{"compound": "gaseous TaCl4(acac)", "system": "name: (acetylacetonato)tetrachlorotantalum", "method": "binary-encounter-Bethe (BEB) theory on G0W0 levels//ωB97X-D3(BJ)", "remark": "not checked against measurements", "electron collisional ionisation rate coefficient in a Maxwellian plasma with kT_e = 2 eV [m³/s]": 6.9e-16, "electron collisional ionisation rate coefficient in a Maxwellian plasma with kT_e = 3 eV [m³/s]": 6.2e-15, "electron collisional ionisation rate coefficient in a Maxwellian plasma with kT_e = 5 eV [m³/s]": 4.3e-14, "electron collisional ionisation rate coefficient in a Maxwellian plasma with kT_e = 10 eV [m³/s]": 2.3e-13}